According to B3LYP-D4/C-PCM with no outer waters, [Hf(C2H4NO2)(OH)4]⁻(aq) (distorted octahedral, singlet, ligand bound by 1 amine N and 1 carboxyl O; ligand, in any protonation state: glycinate) has a harmonic wavenumber of the highest-frequency mode of 3860 1/cm.

According to B3LYP-D4/C-PCM with no outer waters, [Ta(C4H5NO4)(OH)3] in aqueous solution (distorted octahedral, singlet, ligand bound by 1 amine N and 2 carboxyl O; ligand, in any protonation state: L-aspartate) has a harmonic wavenumber of the highest-frequency mode of 3829 1/cm.

At the B3LYP-D4/C-PCM with no outer waters level, aqueous [Zr(C3H3O4)(OH)(H2O)5]²⁺ (dodecahedral, singlet, ligand bound by 2 carboxyl O, protonated at carboxyl O; ligand, in any protonation state: malonate) shows a harmonic wavenumber of the highest-frequency mode of 3819 1/cm.

According to B3LYP-D4/C-PCM with no outer waters, [Ir(OH)6]2− in water (octahedral, doublet) has a harmonic wavenumber of the highest-frequency mode of 3785 1/cm.

According to B3LYP-D4/C-PCM with no outer waters, [Al(H2P2O7)(H2O)5]⁺ dissolved in water (octahedral, singlet, ligand bound by 1 phosphoryl O, protonated at phosphoryl O ×2; ligand, in any protonation state: pyrophosphate) has a harmonic wavenumber of the highest-frequency mode of 3807 1/cm.

According to B3LYP-D4/C-PCM with no outer waters, [Cu(NH3)4]⁺ dissolved in water (tetrahedral, singlet) has a harmonic wavenumber of the highest-frequency mode of 3568 1/cm.

At the B3LYP-D4/C-PCM with no outer waters level, [AlF5(H2O)]2− in water (octahedral, singlet) shows a harmonic wavenumber of the highest-frequency mode of 3824 1/cm.

According to B3LYP-D4/C-PCM with no outer waters, [TiO(OH)3]⁻(aq) (tetrahedral, singlet) has a harmonic wavenumber of the highest-frequency mode of 3819 1/cm.

At the B3LYP-D4/C-PCM with no outer waters level, the aqueous [Fe(C2H3O2)(H2O)5]²⁺ ion (octahedral, sextet, ligand bound by 1 carboxyl O; ligand, in any protonation state: acetate) shows a harmonic wavenumber of the highest-frequency mode of 3803 1/cm.

According to B3LYP-D4/C-PCM with no outer waters, aqueous [VF6]⁻ (octahedral, singlet) has a harmonic wavenumber of the highest-frequency mode of 656 1/cm.

At the B3LYP-D4/C-PCM with no outer waters level, [Si(C2H4NO2)(OH)3] in aqueous solution (trigonal bipyramidal, singlet, ligand bound by 1 amine N and 1 carboxyl O; ligand, in any protonation state: glycinate) shows a harmonic wavenumber of the highest-frequency mode of 3822 1/cm.

According to B3LYP-D4/C-PCM with no outer waters, the aqueous [Ni(C4H13N3)(H2O)3]²⁺ ion (octahedral, triplet, ligand bound by 3 amine N; ligand, in any protonation state: diethylenetriamine) has a harmonic wavenumber of the highest-frequency mode of 3828 1/cm.

At the B3LYP-D4/C-PCM with no outer waters level, aqueous [MnO4]²⁻ (tetrahedral, doublet) shows a harmonic wavenumber of the highest-frequency mode of 869 1/cm.

At the B3LYP-D4/C-PCM with no outer waters level, [SbCl(OH)5]⁻(aq) (octahedral, singlet) shows a harmonic wavenumber of the highest-frequency mode of 3778 1/cm.

At the B3LYP-D4/C-PCM with no outer waters level, aqueous [MoOF(OH)3]⁻ (distorted square pyramidal, doublet) shows a harmonic wavenumber of the highest-frequency mode of 3764 1/cm.

At the B3LYP-D4/C-PCM with no outer waters level, [Y(SO4)(H2O)7]⁺ dissolved in water (square antiprismatic, singlet, ligand bound by 1 sulfuryl O; ligand, in any protonation state: sulfate) shows a harmonic wavenumber of the highest-frequency mode of 3838 1/cm.

At the B3LYP-D4/C-PCM with no outer waters level, [TiOF(OH)3]2− in water (distorted square pyramidal, singlet) shows a harmonic wavenumber of the highest-frequency mode of 3815 1/cm.

According to B3LYP-D4/C-PCM with no outer waters, [PtCl4(OH)2]2− in water (octahedral, singlet) has a harmonic wavenumber of the highest-frequency mode of 3763 1/cm.

According to B3LYP-D4/C-PCM with no outer waters, [MoO2F2(OH)]⁻(aq) (distorted trigonal bipyramidal, singlet) has a harmonic wavenumber of the highest-frequency mode of 3772 1/cm.

According to B3LYP-D4/C-PCM with no outer waters, [WO(O2)2(H2O)2] in aqueous solution (distorted pentagonal bipyramidal, singlet, ligand bound by 4 O; ligand, in any protonation state: peroxide) has a harmonic wavenumber of the highest-frequency mode of 3823 1/cm.

At the B3LYP-D4/C-PCM with no outer waters level, [WO(C6H6O7)(OH)2] in aqueous solution (distorted octahedral, singlet, ligand bound by 1 alcohol O and 2 carboxyl O, protonated at carboxyl O ×2; ligand, in any protonation state: citrate) shows a harmonic wavenumber of the highest-frequency mode of 3768 1/cm.

According to B3LYP-D4/C-PCM with no outer waters, [AuCl(OH)]⁻(aq) (linear, singlet) has a harmonic wavenumber of the highest-frequency mode of 3786 1/cm.

According to B3LYP-D4/C-PCM with no outer waters, [CuF2(OH)(H2O)]⁻(aq) (square planar, doublet) has a harmonic wavenumber of the highest-frequency mode of 3823 1/cm.

At the B3LYP-D4/C-PCM with no outer waters level, aqueous [Ru(NH3)3(OH)(H2O)2]⁺ (octahedral, singlet) shows a harmonic wavenumber of the highest-frequency mode of 3828 1/cm.